We ran PBE+D3 on a nanosheet of InTe (two layers, parallel, Te over a hollow) and found that its electron affinity (EA) is 4.0 eV.

When a nanosheet of WSeTe (two layers, turned 180°, Se over Te) is calculated with r2SCAN+rVV10 (remark: doubtful), the electron affinity (EA) is 3.4 eV.

When a sheet of CdCl2 (two layers, parallel, Cl over Cd) is calculated with PBEsol+D3, the electron affinity (EA) is 4.4 eV.

We ran DFT-HSE06 on a nanosheet of ordered In0.5Ga0.5S (two layers, turned 180°, S over a hollow) (remark: doubtful) and found that its electron affinity (EA) is 4.4 eV.